Simulation summary

crystal	symmetry	system	method	remark	isotropic part of the surface stress tensor (positive for tension) [N/m]
CuFeS2	I-42d	(110) surface, ending in CuFeS2 over CuFeS2	DFT-r2SCAN	-	0.0
GdTe$_{2}$	#129	(100)-oriented surface, outermost layer a half layer of GdTe$_{2}$, subsurface GdTe$_{2}$	r2SCAN+rVV10	-	0.7
Ni$_{2}$AuSn$_{4}$	#166	(0001)-oriented surface, outermost layer Sn, subsurface Ni	DFT-r2SCAN	-	1.4
TaW	Fd-3m	(100) surface, ending in half a plane of TaW over TaW	DFT-r2SCAN	-	3.0
Nb2VC2	C2/m	(010) surface, ending in Nb2VC2 over Nb2VC2	DFT-r2SCAN	-	2.7
YbSn	#123	(001)-oriented surface, outermost layer a half layer of Yb, subsurface Sn	DFT-r2SCAN	-	-0.7
TlDyTe$_{2}$	#166	(10-14)-oriented surface, outermost layer Te, subsurface TlDy	r2SCAN+rVV10	4f levels left out	0.3
ThAu$_{2}$In	#225	(100)-oriented surface, outermost layer a half layer of Au, subsurface ThIn	DFT-r2SCAN	-	0.3
Zr$_{5}$Sn$_{3}$B	#193	(0001)-oriented surface, outermost layer a half layer of Zr$_{2}$B, subsurface Zr$_{3}$Sn$_{3}$	DFT-r2SCAN	-	1.1
BaPdSi$_{2}$	#59	(001)-oriented surface, outermost layer Ba, subsurface 2 Si	DFT-r2SCAN	-	0.5
La$_{3}$FeO$_{7}$	#63	(101)-oriented surface, outermost layer a half layer of O, subsurface O and O	DFT-r2SCAN	-	0.4
ordered NbW$_{0.25}$Mo$_{0.75}$	#123	(100)-oriented surface, outermost layer a half layer of Nb, subsurface WMo$_{3}$	DFT-r2SCAN	-	2.1
NbS4	C2/c	(010) surface, ending in S over 2 S	r2SCAN+rVV10	-	0.1
Ba3MgRu2O9	P63/mmc	(10-10) surface, ending in Ba2O2 (out of Ba2Ru2O2) over 2 O, 2 Ru (out of Ba2Ru2O2) and 4 O	DFT-r2SCAN	-	1.6
Pt$_{3}$In$_{2}$	#194	(10-10)-oriented surface, outermost layer a half layer of In, subsurface 4 Pt	DFT-r2SCAN	-	0.5
CaFeO2Cl	C2/m	(001) surface, ending in Cl over Ca	r2SCAN+U	-	0.8
BaIrO$_{3}$	#15	(010)-oriented surface, outermost layer a half layer of Ba$_{2}$Ir$_{2}$, subsurface O	DFT-r2SCAN	-	0.1
BaPr$_{2}$NiO$_{5}$	#71	(100)-oriented surface, outermost layer BaPr$_{2}$NiO$_{5}$, subsurface BaPr$_{2}$NiO$_{5}$	r2SCAN+U	4f levels left out	1.4
La$_{2}$MnPt$_{3}$Si$_{4}$	#115	(112)-oriented surface, outermost layer Pt, subsurface Si	DFT-r2SCAN	-	1.3
SrZn11	I41/amd	(210) surface, ending in half a plane of Zn over Zn and 3 Zn	DFT-r2SCAN	-	0.9
CuIr$_{2}$O$_{6}$	#136	(100)-oriented surface, outermost layer 2 O (out of 3 O), subsurface O (out of 3 O) and CuIr$_{2}$	DFT-r2SCAN	-	-1.9
Pr$_{2}$Ni$_{2}$Sn	#71	(011)-oriented surface, outermost layer PrNi, subsurface Sn	DFT-r2SCAN	-	1.1
AuPS4	P-1	(101) surface, ending in S over 2 S	r2SCAN+rVV10	-	-0.1
cubic SrSnO$_{3}$	#221	(210)-oriented surface, outermost layer a half layer of SrO, subsurface SnO$_{2}$	DFT-r2SCAN	-	1.5
LaNiP	P63/mmc	(10-10) surface, ending in Ni (out of NiP) over P (out of NiP) and 2 La	DFT-r2SCAN	-	0.0
L12 VPd$_{3}$	-	(111)-oriented surface, outermost layer VPd$_{3}$, subsurface VPd$_{3}$	DFT-r2SCAN	-	1.7
Ca$_{2}$Nb$_{2}$O$_{7}$	#36	(010)-oriented surface, outermost layer O, subsurface Ca and O	DFT-r2SCAN	-	0.1
Mo$_{4}$Co$_{2}$C	#227	(100)-oriented surface, outermost layer a half layer of Mo, subsurface Mo	DFT-r2SCAN	-	1.1
TaVW	#74	(001)-oriented surface, outermost layer a half layer of V, subsurface Ta	DFT-r2SCAN	-	3.7
ZrRh$_{3}$B	#221	(110)-oriented surface, outermost layer a half layer of Rh, subsurface ZrRhB	DFT-r2SCAN	-	1.4
TaCoP	#62	(001)-oriented surface, outermost layer Ta, subsurface P	DFT-r2SCAN	-	4.1
SO$_{3}$	#14	(001)-oriented surface, outermost layer O, subsurface O and SO	r2SCAN+rVV10	-	0.0